| Compound | Symmetry | Method | Result |
|---|---|---|---|
| V2OCl4 | P42/mmc | r²SCAN+U+rVV10 | maximum local magnetic moment 1.43 Bohr magnetons; magnetisation μ$_{0M}$ 0.00 T; energy of the lowest non-ferromagnetic order relative to the ferromagnetic state -9 meV per magnetic atom |
| Sr$_3$LaWN$_5$ | #2 | r²SCAN | E$_{form}$ -1.18 eV atom⁻¹ |
| Mn3AgAsTe2 | P4/nmm | r²SCAN+rVV10 | net magnetic moment μ 0.00 μB/atom |
| KCuMoO4(OH) | Pnma | r²SCAN | mass density 3.85 g/cm^3; energy above the convex hull of competing phases -8 meV per atom; E$_{coh}$ 4.72 eV atom⁻¹ |
| Al$_2$GeS | #122 | r²SCAN+rVV10 | volume 21.7 Å³ per atom |
| Sr$_3$Ti$_2$ReO$_9$ | #164 | r²SCAN+U | bulk modulus K 192 GPa |
| H$_4$Si$_5$C$_2$O$_8$ | #82 | r²SCAN+rVV10 | net magnetic moment μ 0.00 μB/atom |
| CuAl$_3$Te$_5$ | #1 | r²SCAN | E$_{form}$ -0.49 eV atom⁻¹ |
| NiBF$_6$ | #2 | r²SCAN+U | mass density 3.11 g/cm^3; energy above the convex hull of competing phases 10 meV per atom |
| aluminium sulfide | #122 | r²SCAN | shear modulus 1 GPa; Young's modulus 3 GPa |
| Cr$_2$Si | #131 | r²SCAN | net magnetic moment μ 0.00 μB/atom |
| Ca$_2$FeGaO$_5$ | #46 | HSE06 | computed minimum direct band gap 3.31 eV |
| CsRb$_5$Te$_3$ | #62 | HSEsol | net magnetic moment μ 0.00 μB/atom |
| RuNb$_2$O$_6$ | #18 | r²SCAN | volume 11.1 Å³ per atom |
| Ag3ZrNbS5 | Cc | r²SCAN+rVV10 | E$_{form}$ -0.93 eV atom⁻¹ |
| Al$_2$RuO$_5$ | #15 | r²SCAN+U | maximum local magnetic moment 1.11 Bohr magnetons; magnetisation μ$_{0M}$ 0.00 T; energy of the lowest non-ferromagnetic order relative to the ferromagnetic state -184 meV per magnetic atom |
| La$_3$Co$_2$TlSn$_6$ | #65 | r²SCAN | shear modulus 41 GPa; Young's modulus 104 GPa |
| Ti$_4$CrAl$_3$ | #123 | r²SCAN | maximum local magnetic moment 3.22 Bohr magnetons; magnetisation μ$_{0M}$ 0.00 T; magnitude of the spin polarization at the Fermi level 0.00 %; energy of the lowest non-ferromagnetic order relative to the ferromagnetic state -4 meV per magnetic atom |
| SnHfBaTe₅ | P-1 | r²SCAN | mass density 5.89 g/cm^3; energy above the convex hull of competing phases 41 meV per atom; E$_{coh}$ 3.82 eV atom⁻¹ |
| Ba$_2$Al$_2$Te$_5$ | #1 | r²SCAN | mass density 4.49 g/cm^3; energy above the convex hull of competing phases 160 meV per atom; E$_{coh}$ 3.67 eV atom⁻¹ |
| Ti$_{13}$Ga$_3$B$_{20}$ | #164 | r²SCAN | mass density 4.88 g/cm^3; energy above the convex hull of competing phases 21 meV per atom; E$_{coh}$ 6.36 eV atom⁻¹; DOS at the Fermi level 0.18 per eV per atom |
| Sr$_2$Y$_2$Se$_5$ | #55 | r²SCAN | mass density 4.73 g/cm^3; energy above the convex hull of competing phases 29 meV per atom; E$_{coh}$ 4.99 eV atom⁻¹ |
| La$_2$NbAg | #14 | r²SCAN | E$_{form}$ -0.09 eV atom⁻¹ |
| Sr$_2$NiO$_4$(211) | #227 | r²SCAN | electron work function 4.57 eV |